DFT results

Calculations on a (100) slab of Sr2Fe3O3Se2 (Pbam) (Fe-terminated, with O beneath) with r2SCAN meta-GGA yield a surface energy per unit area of 0.89 J m⁻². With r2SCAN meta-GGA, we obtain for a (110) slab of Nb5Bi (Cmmm) (terminated by a half-occupied layer of Bi, with Nb beneath) a surface energy per unit area of 1.70 J m⁻². With r2SCAN meta-GGA, we obtain for a (010) slab of MnNi5 (Cmmm) (terminated by 2 Ni, with MnNi beneath) a surface energy per unit area of 2.54 J m⁻². Calculations on a (100) slab of CuPS3 (P42/mnm) (terminated by 2 S, with S beneath) with r2SCAN meta-GGA yield a surface energy per unit area of 0.18 J m⁻². With r2SCAN meta-GGA, we obtain for a (001) slab of rutile TaO2 (P42/mnm) (TaO2-terminated, with TaO2 beneath) a surface energy per unit area of 1.48 J m⁻². Calculations on a (10-10) slab of NiAuBi2 (P-3m1) (Bi-terminated, with NiAu beneath) with r2SCAN meta-GGA yield a surface energy per unit area of 0.57 J m⁻². With r2SCAN+rVV10, we obtain for a (100) slab of Cs2NaYCl6 (Fm-3m) (terminated by a half-occupied layer of Cs2Cl2, with NaYCl4 beneath) a surface energy per unit area of 0.33 J m⁻². Calculations on a (001) slab of CeAg2Ge2 (I4/mmm) (terminated by a half-occupied layer of Ag, with Ge beneath) with r2SCAN meta-GGA yield a surface energy per unit area of 1.04 J m⁻².